DFT results

PET-OMat-S (machine-learned potential) gives Co2NiIn2 (R3m) an elastic constant C44 of 25.25 GPa, a Poisson's ratio (Hill average) of 0.391, a longitudinal speed of sound in a polycrystal of 4.074 km/s, a transverse speed of sound in a polycrystal of 1.723 km/s and an elastic Debye temperature of 235.9 K.
PET-MAD-S 1.6 (machine-learned potential) predicts that NaMgBi (R-3m) has an elastic constant C44 of 15.86 GPa, a Poisson's ratio (Hill average) of 0.246, a longitudinal speed of sound in a polycrystal of 3.299 km/s, a transverse speed of sound in a polycrystal of 1.914 km/s and an elastic Debye temperature of 202.9 K.
DFT-PBEsol gives In3Ga3AlSb7 (R3m) an elastic constant C44 of 22.28 GPa, a Poisson's ratio (Hill average) of 0.279, a Vickers hardness (empirical estimate) of 3.676 GPa, a longitudinal speed of sound in a polycrystal of 3.821 km/s, a transverse speed of sound in a polycrystal of 2.114 km/s and an elastic Debye temperature of 222.8 K.
MACE-MPA-0 (machine-learned potential) gives Li2InAlSe4 (I-4) an elastic constant C44 of 25.84 GPa, a Poisson's ratio (Hill average) of 0.274, a longitudinal speed of sound in a polycrystal of 3.792 km/s, a transverse speed of sound in a polycrystal of 2.116 km/s and an elastic Debye temperature of 238.9 K.
DFT-PBEsol gives HfFe5 (F-43m) an elastic constant C44 of 103.1 GPa, a largest spin moment on one atom of 2.821 μB, a Poisson's ratio (Hill average) of 0.289, a longitudinal speed of sound in a polycrystal of 5.558 km/s, a transverse speed of sound in a polycrystal of 3.026 km/s and an elastic Debye temperature of 432.9 K.
PET-OMat-S (machine-learned potential) predicts that MgSmZn (P-62m) has an elastic constant C44 of 31.80 GPa, a Poisson's ratio (Hill average) of 0.359, a longitudinal speed of sound in a polycrystal of 3.505 km/s, a transverse speed of sound in a polycrystal of 1.645 km/s and an elastic Debye temperature of 191.8 K.
HSE12s gives MgAuCuGa (F-43m) an elastic constant C44 of 53.55 GPa and a Poisson's ratio (Hill average) of 0.374.
SevenNet-l3i5 (machine-learned potential) predicts that YCuTl5 (P4/mmm) has an elastic constant C44 of 8.41 GPa, a Poisson's ratio (Hill average) of 0.413, a longitudinal speed of sound in a polycrystal of 2.294 km/s, a transverse speed of sound in a polycrystal of 0.882 km/s and an elastic Debye temperature of 100.3 K.
PET-OMat-S (machine-learned potential) predicts that Ni5SnSb (P4/mmm) has an elastic constant C44 of 72.38 GPa, a Poisson's ratio (Hill average) of 0.343, a longitudinal speed of sound in a polycrystal of 4.895 km/s, a transverse speed of sound in a polycrystal of 2.394 km/s and an elastic Debye temperature of 330.5 K.
PET-OMat-S (machine-learned potential) predicts that LiRhSe2 (P-3m1) has an elastic constant C44 of 25.70 GPa, a Poisson's ratio (Hill average) of 0.274, a longitudinal speed of sound in a polycrystal of 3.922 km/s, a transverse speed of sound in a polycrystal of 2.189 km/s and an elastic Debye temperature of 275.4 K.
SevenNet-l3i5 (machine-learned potential) gives ZrVW2 (P4/mmm) (remark: doubtful: it relaxed to a cell whose proportions differ from the given one's by over 8%) an elastic constant C44 of 48.86 GPa, a Poisson's ratio (Hill average) of 0.404, a longitudinal speed of sound in a polycrystal of 4.465 km/s, a transverse speed of sound in a polycrystal of 1.793 km/s and an elastic Debye temperature of 232.5 K.
PET-OMat-S (machine-learned potential) predicts that TaAgAl2 (P4/mmm) has an elastic constant C44 of 23.28 GPa, a Poisson's ratio (Hill average) of 0.386, a longitudinal speed of sound in a polycrystal of 4.293 km/s, a transverse speed of sound in a polycrystal of 1.847 km/s and an elastic Debye temperature of 242.7 K.